Crystal; Space group; Case; Functional; Remark; Result; measured
Be2Cd2Zn3S7 (beryllium cadmium zinc sulfide); Cm, monoclinic; neutral vacant sulfur site (next to 1 Be, 1 Cd and 2 Zn), vs. pure elements, 42 atoms/cell; SCAN+rVV10; doubtful: it includes the strain energy of another functional's geometry; formation energy E_f 3.75 eV; -
Sc2S2Te(010) slab; Immm, orthorhombic; 10.1-Å-thick slab; PBEsol; -; E_vac − E_CBM 4.34 eV; -
Ta-W-Ir compound TaWIr6; P-6m2, hexagonal; neutral interstitial hydrogen, vs. pure elements, 24 atoms/cell; PBEsol; -; formation energy E_f 0.69 eV; -
ZrAu; P4/nmm; (110) surface, 12.4 Å film; r2SCAN; -; density of states within about 0.2 eV of the Fermi energy 0.669 states/eV per atom; -
La5Pb3C; P63/mcm; P substituting for C, 1 in 4; HSE06; -; substitution energy -3.53 eV; -
Sr-Pt-Ag-Ga compound SrPtAgGa2; P4/nmm, tetragonal; (100)-oriented surface, 4.4-Å-thick slab; r2SCAN+SOC; -; work function φ 3.31 eV; -
Hg2CuBSe4; I-4, tetragonal; zinc at the boron position, substitution level 1/5; LDA; doubtful: it includes the strain energy of another functional's geometry; substitution energy -0.79 eV; -
alpha-cobalt(0001) slab; P63/mmc, hexagonal; 13.9-Å-thick slab; r2SCAN; -; surface formation energy 2.26 J m-2; Co (β (HCP), P63/mmc): mean surface energy 2.1 J/m²
MgHf5Ir6; C2/m; Fe substituting for Ir (next to 6 Hf, 4 Ir and 2 Mg), 1 in 12; r2SCAN+rVV10; -; density of states within about 0.4 eV of the Fermi energy 0.497 states/eV per atom; -
Sc5GeS4(100) slab; I4/m, tetragonal; 8.2-Å-thick slab; WC; -; density of states within about 0.2 eV of the Fermi energy 0.471 states/eV per atom; -
ordered Sn0.5Si0.1Ge0.4; Cm, monoclinic; -; AM05; doubtful: it includes the strain energy of another functional's geometry; E_form 0.07 eV atom⁻¹; -
InGe6Te8; R-3, rhombohedral; -; rev-vdW-DF2; -; atomic volume 30.1 A^3/atom; -